rVV10 predicts that Mo4S5Se3 [Pm] (remark: without LO-TO splitting) has a highest phonon wavenumber at q = 0 (without LO–TO splitting) of 432 cm-1.
DFT (PBEsol) gives Cs3Br2Cl [Cmcm, No. 63] a ⟨ε_∞⟩ of 2.626 and a zero-frequency electronic refractive index (directional average) of 1.620.
DFT (PBEsol) predicts that Fr3CsPt2H4 [Amm2, No. 38] (ε_biax = -1.5% in the (100) plane) has a volume of 25.0 A^3/atom.
DFT (PBEsol) gives Fr2AgAsCl6 [Fm-3m] (-1.2% biaxial strain in the (001) plane) a static k value of 13.8.